Calculated properties

According to HSE06, In4C6Te5 (P3m1, No. 156) has a calculated band gap of 0.10 eV.